Crystal  Space group  System  Functional  Remark  Calculated energy gap Eg of the pristine crystal (no fault) [eV]
SiC  No. 186  (0001) 1SSF(4,2), 6H, Zhdanov symbol counted toward the Si-face, in-plane biaxial strain ε∥ = +2% (tensile), one fault per 45 Å  DFT (r2SCAN)  not checked against measurements  2.298
BAs  No. 216  intrinsic-type stacking fault on the (111) plane, in-plane biaxial strain of +2% (positive = tensile), periodic array with 47 Å spacing  HSE06 on r2SCAN geometries  not checked against measurements  1.750
CdTe  No. 216  anti-phase boundary on the (110) plane, rigidly shifted along the boundary plane from the ideal structure, periodicity 30 Å  DFT (r2SCAN)  not checked against measurements  1.173
ZnTe  No. 216  four-layer hexagonal inclusion on (111), for the pair of interfaces, repeat distance 57 Å  TASK on r2SCAN geometries  not checked against measurements  2.664